DFT results

crystal, symmetry, functional, remark, result
tetragonal HfCuGeAs, "P4/nmm, no. 129", DFT (r2SCAN), -, formation energy -0.56 eV atom⁻¹
CrSb(10-10)/Al(100) stack, -, r2SCAN+rVV10, -, work of separation per unit area 1.36 J/m2; shortest nearest-neighbour distance across the interface 2.61 Å; V_CPD 0.636 eV
MoP2(111)/Bi2Te3(0001) stack, -, r2SCAN+rVV10, this method failed a lab check: work of separation, work of separation per unit area 0.554 J/m2
I-42d CdSnP2(110) on F-43m GaAs(110), -, r2SCAN+rVV10 with HSE06 band edges, -, VBO (CdSnP2 relative to GaAs) -0.350 eV; CBO (CdSnP2 relative to GaAs) -0.456 eV
P-62m TaN(10-11) on Pnma Cd2GeAs4(001), -, r2SCAN+rVV10, -, shortest nearest-neighbour distance across the interface 2.26 Å; interface dipole -0.501 eV
Sc(0001) bonded to LaScO3(001), -, r2SCAN+rVV10, -, interface distance d_int 1.33 Å
"Li2Te(110)/BaS(100) interface, fit 2", -, r2SCAN+rVV10 with HSE06 band edges, -, VBO (Li2Te relative to BaS) 0.372 eV; CBO (Li2Te relative to BaS) 0.226 eV
Fm-3m PtSn2(111) on Pm-3m ScAl3(110), -, r2SCAN+rVV10, -, work of separation per unit area 1.95 J/m2; shortest nearest-neighbour distance across the interface 2.58 Å; V_CPD 0.746 eV
"LiZnN(110)/AlInP2(112) [zincblende (110)] stack, fit 2", -, r2SCAN+rVV10, -, work of separation per unit area 1.20 J/m2; shortest nearest-neighbour distance across the interface 1.85 Å; interface dipole -1.44 eV
K2SiF6(111)/MgPdF6(0001) stack, -, r2SCAN+rVV10, -, work of separation per unit area 0.525 J/m2; shortest nearest-neighbour distance across the interface 2.05 Å; interface dipole -2.49 eV
GaF3(01-12)/InBO3(10-11) interface, -, r2SCAN+rVV10 with HSE06 band edges, -, VBO (GaF3 relative to InBO3) -3.28 eV; CBO (GaF3 relative to InBO3) -0.275 eV
Al6Ge5(11-20)/Ba2NF(0001) stack, -, r2SCAN+rVV10, -, work of separation per unit area 1.34 J/m2; shortest nearest-neighbour distance across the interface 1.75 Å; interface dipole 1.88 eV
C2 BaTi2O5(10-1) on Pm-3m KZnF3(110), -, r2SCAN+rVV10, -, work of separation per unit area 1.58 J/m2; shortest nearest-neighbour distance across the interface 1.89 Å; interface dipole 0.0616 eV
monolayer GaSe/Ag(110) interface, -, r2SCAN+rVV10, -, unrelaxed separation energy per unit area 0.535 J/m2; vertical distance between the monolayer and the surface 2.60 Å; contact work function 4.14 eV; vacuum-level shift ΔE_vac upon sheet adsorption -0.262 eV
SrAu2, P6/mmm, DFT (r2SCAN), -, bulk elastic modulus 59 GPa
"CuNbO3(021)/TeO2(100) stack, fit 2", -, r2SCAN+rVV10, -, work of separation per unit area 0.803 J/m2; shortest nearest-neighbour distance across the interface 1.95 Å; interface dipole 1.34 eV
Sr2Si(100)/CuGaS2(103) stack, -, r2SCAN+rVV10, -, work of separation per unit area 1.48 J/m2; shortest nearest-neighbour distance across the interface 2.22 Å; interface dipole -3.09 eV
Fd-3m ScNi2(111) on P63/mmc K3P(0001), -, r2SCAN+rVV10, -, shortest nearest-neighbour distance across the interface 2.49 Å; interface dipole 2.05 eV
"Fm-3m ZrN(100) on Pm-3m LaAlO3(100), fit 2", -, r2SCAN+rVV10, this method failed a lab check: work of separation, work of separation per unit area 1.55 J/m2
monoclinic ordered MgSiAs0.5P1.5, "C2, no. 5", DFT (r2SCAN), -, D_calc 2.64 g cm⁻³; ΔE vs. competing phases 3 meV per atom; cohesive energy 3.72 eV atom⁻¹
"Sr0.5Pb0.5Zr0.25Ti0.75O3/KNbO3 interface, strained to SrTiO3 (001)", -, a dielectric-dependent hybrid+SOC, -, VBO (Sr0.5Pb0.5Zr0.25Ti0.75O3 relative to KNbO3) 0.980 eV; calculated bandgap of Sr0.5Pb0.5Zr0.25Ti0.75O3 2.58 eV; calculated bandgap of KNbO3 2.98 eV
PbTe(110)/CsPbCl3(110) stack, -, r2SCAN+rVV10, -, work of separation per unit area 0.365 J/m2; shortest nearest-neighbour distance across the interface 3.08 Å; interface dipole 0.0429 eV
Ba3SnO(100)/Ba2HfS4(001) stack, -, r2SCAN+rVV10, -, shortest nearest-neighbour distance across the interface 3.09 Å; interface dipole 0.309 eV
"Mg2SiO4(010)/SnO2(100) interface, fit 2", -, r2SCAN+rVV10 with HSE06 band edges, -, VBO (Mg2SiO4 relative to SnO2) -0.159 eV; CBO (Mg2SiO4 relative to SnO2) 3.77 eV
"Sr3P2O8(0001)/Si(110) interface, fit 2", -, r2SCAN+rVV10 with HSE06 band edges, -, VBO (Sr3P2O8 relative to Si) -0.857 eV; CBO (Sr3P2O8 relative to Si) 5.56 eV
PdIn contact to GaAs(100), -, DFT (r2SCAN), -, interface energy per unit area 0.910 J/m2
Ir(110)/ZrAl3(001) stack, -, r2SCAN+rVV10, -, work of separation per unit area 5.79 J/m2; shortest nearest-neighbour distance across the interface 2.39 Å; V_CPD 0.870 eV
1L-GaSe/1L-MoO3, -, HSE06 with r2SCAN's spin-orbit shift, "unreliable, as it has next to no gap", calculated bandgap of MoO3 3.04 eV; calculated bandgap of GaSe 2.98 eV
4H SiC(11-20) contacted by ZrS(001), -, r2SCAN+rVV10 with HSE06 band edges, this method failed a lab check: a barrier's change between two metals on one substrate, n-type SBH 1.15 eV; p-type SBH 1.99 eV
"β-(AlxGa1−x)2O3 (x = 0.75)/β-(AlxGa1−x)2O3 (x = 0.25) interface, strained to β-Al1.5Ga0.5O3 (−201)", -, a dielectric-dependent hybrid+SOC, -, CBO (β-Al0.5Ga1.5O3 relative to β-Al1.5Ga0.5O3) -0.958 eV; calculated bandgap of β-Al1.5Ga0.5O3 7.04 eV; calculated bandgap of β-Al0.5Ga1.5O3 5.75 eV
Nb(110) bonded to baddeleyite-type HfO2(111), -, r2SCAN+rVV10 with HSE06 band edges, -, n-type SBH 1.47 eV
I4/mcm Zr2Ni(211) on R-3m TlBiS2(0001), -, r2SCAN+rVV10, -, shortest nearest-neighbour distance across the interface 2.46 Å; interface dipole -0.125 eV